Simulation summary

| Crystal | Case | Method | Remark | Result |
|---|---|---|---|---|
| amorphous InGaZnO4 with a surface OH density of 6.9 nm⁻² | band of the bend of OH bonded to two Zn (the highest in wavenumber of 3 such; one mode per cell), 1.2 nm² per periodic cell | r2SCAN+rVV10 | not checked against measurements; one small patch, and a learned potential made the glass | IR intensity per cell with the field normal to the surface 2.2 km/mol |
| Si | interstitial C atom complexed with Sb on a lattice site, charge 0, spin 1/2, about Cs symmetry, nucleus: Si with 4 Si at 2.34 to 2.36 Å, 5.69 Å from the atom with the most spin, mean of 2 alike | DD-PBE0 on HSE06 geometries | - | spin density integrated over the atom's Voronoi cell 0.011 electrons |
| a-HfO2 (6.7 OH/nm²) | reaction [C2H5S]* + Hf(NMe2)4 → NMe2* + [C2H5S]Hf(NMe2)3 (Hf(NMe2)4 = tetrakis(dimethylamido)hafnium) at a full inhibitor layer of ethanethiol (bound by EtSH + OH* → C2H5S* + H2O; 3.3 per nm²), in-plane cell area 1.19 nm² | optB88-vdW//r2SCAN+rVV10 | not checked against measurements; from a constrained structure, not a true saddle; one patch of a glass that a learned potential made; the products lie above the transition state | ETS relative to the separated reactants -0.35 eV |
| methyl-terminated amorphous SiO2 with residual OH (2.8 Si-CH3 and 1.4 OH per nm²), a model of SiOCH | inhibitor layer of dichlorodimethylsilane (bound by SiMe2Cl2 + H* → SiC2H6Cl* + HCl), in-plane cell area 1.45 nm² | optB88-vdW//r2SCAN+rVV10 | r2SCAN+rVV10 missed its lab check on layers' densities and losses; another form might fill its gaps; one patch of a glass that a learned potential made; the slab may have a lower form; this layer may not form | differential adsorption reaction energy per molecule, 0 → 0.7 molecules/nm² (negative = exothermic) -0.53 eV; differential adsorption reaction energy per molecule, 0.7 → 1.4 molecules/nm² (negative = exothermic) 0.65 eV |